First-principles data

C$_{22}$H$_{12}$S$_4$ (space group P$\bar{1}$), at 4 GPa; HSE06+D3; calculated smallest direct gap: 2.140 eV
C$_3$H$_5$NTe$_2$ (space group P$\bar{1}$), on the lattice of C3H5NSe2; DD-r2SCANH; calculated smallest direct gap: 2.741 eV